DFT results

HfAlC (P63mc) by DFT (r2SCAN) -> E_form -0.43 eV atom⁻¹
Ba₅NiO₂ (C2/m, monoclinic) by DFT (r2SCAN) -> net magnetization 0.00 μB/atom